Computed values

Li1 Mn2 Se6 Zr1 [P-3m1]; hybrid DFT (HSE06); DOS near E_F (about ±0.4 eV) 0.239 states/eV per atom; spin polarisation in the vicinity of the Fermi level 96.16 %; largest local magnetic moment (spin contribution) 4.054 μB
C15 PuAl2, neutral vacancy on the Pu sublattice (V_Pu), simulation box of 24 atoms; DFT (PBEsol); average nearest-neighbor outward relaxation at the defect site 0.014 Å; largest displacement magnitude among host-lattice atoms 0.023 Å
Ag2 Ba1 In4 Rh1 [R-3m], (11-20)-oriented surface, thickness t = 11.5 Å; hybrid DFT (HSE06); computed band gap 0.00 eV
16H polytype of cadmium iodide [P63mc], ultrathin sheet, number of layers: 2; HSE06+D3; average nearest-neighbour interatomic distance 3.002 Å; geometric thickness (center to center of the outermost atoms) 10.44 Å; average spacing between adjacent layers 7.021 Å
Cd1 Mg1 O7 Zn5 [R3m], neutral Cd-on-Zn antisite defect (Cd_Zn) (site 3 of 5), simulation box of 42 atoms; N12-SX; computed widest band gap in the vicinity of the Fermi level 2.084 eV; computed ε(lowest unoccupied) − ε(highest occupied) 2.084 eV
Ag6 Au3 In2, (001)-cut slab, thickness ≈ 10 Å, indices referred to the ordered cell, Cu substituted for the outermost Ag; hybrid DFT (HSE06) (remark: doubtful); DOS near E_F (about ±0.2 eV) 0.257 states/eV per atom
Cd1 Cl3 Fr1 [Pm-3m], In replacing Cd (In_Cd), 1 out of 8; DFT (r2SCAN); substitutional energy 0.68 eV
In4 S1 Se3 [P-3m1], neutral vacancy on the Se sublattice (V_Se) (site 2 of 3), simulation box of 48 atoms; r²SCAN+rVV10; computed widest band gap in the vicinity of the Fermi level 0.782 eV; computed ε(lowest unoccupied) − ε(highest occupied) 0.782 eV
C1 Hf1 Ru3 [Pm-3m], Zr replacing Hf (Zr_Hf), 1 out of 8; DFT (r2SCAN); DOS near E_F (about ±0.4 eV) 0.300 states/eV per atom
Na2UO4 [Pbam], Ca substituting for Na, 1 in 8; DD-RSH-CAM (remark: doubtful: the cells may be in different spin or electronic states, so their differences needn't come from the stated change); computed widest band gap in the vicinity of the Fermi level 3.272 eV; computed ε(lowest unoccupied) − ε(highest occupied) 0.000 eV; largest local magnetic moment (spin contribution) 0.297 μB
CrMoCN [P3m1], (11-20) surface, 7.0 Å film; BEEF-vdW; DOS near E_F (about ±0.2 eV) 0.655 states/eV per atom
Hg2 Se1 Te5 Zn4 [P3m1], neutral vacancy on the Te sublattice (V_Te) (site 3 of 5), simulation box of 36 atoms; DFT (r2SCAN) (remark: doubtful: the cell, or its vacuum, may be too small for this result); average nearest-neighbor outward relaxation at the defect site -0.159 Å; largest displacement magnitude among host-lattice atoms 2.377 Å